Computed values

| formula | space group | method | result | experimental value |
|---|---|---|---|---|
| Sr4Sb2Se | I-42d, #122 | r2SCAN+rVV10 | effective hole mass m_h* along the direction of smallest mass 0.51 m_e; hole effective mass in the heaviest direction 0.74 m_e; valence-band DOS effective mass 1.03 m_e; separation ΔE between the top valence band and the next lower band at the hole band edge 0.00 eV; smallest energy separation to the next band among states near the valence band maximum 0.00 eV; depth of the highest opposite-spin valence state below the valence band maximum 0.00 eV | - |
| beryllium nickel oxide (Be2Ni3O8) | R-3m, #166 | r2SCAN+U+rVV10 | effective hole mass m_h* along the direction of smallest mass 3.33 m_e; hole effective mass in the heaviest direction 9.46 m_e; depth of the highest opposite-spin valence state below the valence band maximum 0.00 eV; separation ΔE between the top valence band and the next lower band at the hole band edge 0.26 eV | - |
| chalcopyrite-type ZGP | - | r²SCAN | effective hole mass m_h* along the direction of smallest mass 0.37 m_e; hole effective mass in the heaviest direction 0.40 m_e; valence-band DOS effective mass 0.53 m_e; separation ΔE between the top valence band and the next lower band at the hole band edge 0.08 eV; smallest energy separation to the next band among states near the valence band maximum 0.01 eV; depth of the highest opposite-spin valence state below the valence band maximum 0.00 eV | hole mass = 0.5 m_e (260 to 430 K, transport) |
| calcium indium tin nitride (CaIn2SnN4) | I-42m, #121 | r²SCAN | effective hole mass m_h* along the direction of smallest mass 2.11 m_e; hole effective mass in the heaviest direction 2.26 m_e; valence-band DOS effective mass 3.34 m_e; separation ΔE between the top valence band and the next lower band at the hole band edge 0.08 eV; smallest energy separation to the next band among states near the valence band maximum 0.00 eV; depth of the highest opposite-spin valence state below the valence band maximum 0.00 eV | - |
| ordered Mg0.2Zn0.8O | I-4, #82 | r²SCAN | effective hole mass m_h* along the direction of smallest mass 1.87 m_e; hole effective mass in the heaviest direction 1.98 m_e; depth of the highest opposite-spin valence state below the valence band maximum 0.00 eV; separation ΔE between the top valence band and the next lower band at the hole band edge 0.00 eV | - |